amorphous SiO2 with 4.1 OH/nm², MoO2Cl2 adsorbed on a full inhibitor layer of octylphosphonic acid (bound by OctPO3H2 + OH* → PC8H18O3* + H2O; 4.1 per nm²), less one molecule per cell,, 1.45 nm² cell; transition-state theory on optB88-vdW//r²SCAN+rVV10 (remark: not checked against measurements; one patch of a glass that a learned potential made; the reference layer relaxed to a lower form; the slab has a lower form; with estimated vibrations); log10 of the rate coefficient for molecular desorption in s⁻¹ at 250 °C: 12.7
bare ruthenium(0001), bis(diethylamino)silane adsorbed on a full inhibitor layer of butanethiol (bound by BuSH → C4H9S* + ½ H2; 5.7 per nm²), less one molecule per cell,, 1.57 nm² cell; transition-state theory on r²SCAN+rVV10 (remark: not checked against measurements; with estimated vibrations); log10 of the rate coefficient for molecular desorption in s⁻¹ at 150 °C: 12.7
bare Cu(111), HfCl4 adsorbed on a full inhibitor layer of p-toluidine (bound by toluidine → C7H8N* + ½ H2; 4.0 per nm²), 1.48 nm² cell; transition-state theory on optB88-vdW//r²SCAN+rVV10 (remark: not checked against measurements; with estimated vibrations); log10 of the rate coefficient for molecular desorption in s⁻¹ at 150 °C: 12.2
bare tungsten(110), HfCl4 adsorbed on a full inhibitor layer of (tert-butyl)(dimethylamino)dimethylsilane (bound by SiMe2(tBu)(NMe2) → SiC8H20N* + ½ H2; 2.0 per nm²), 1.48 nm² cell; transition-state theory on rev-vdW-DF2//r²SCAN+rVV10 (remark: not checked against measurements; it binds more strongly between the inhibitors; rates may be too high at low temperature; with estimated vibrations); log10 of the rate coefficient for molecular desorption in s⁻¹ at 150 °C: 12.5
TiN(100) (clean surface), H2 adsorbed on a full inhibitor layer of CF3COOH (bound by CF3COOH → C2O2F3* + ½ H2; 5.6 per nm²), 1.78 nm² cell; transition-state theory on rev-vdW-DF2//r²SCAN+rVV10 (remark: r2SCAN+rVV10 missed its lab check on layers' densities and losses); log10 of the rate coefficient for molecular desorption in s⁻¹ at 150 °C: 11.7; log10 of the rate coefficient for molecular desorption in s⁻¹ at 250 °C: 11.6; log10 of the rate coefficient for molecular desorption in s⁻¹ at 350 °C: 11.5; log10 of the rate coefficient for molecular desorption in s⁻¹ at 450 °C: 11.4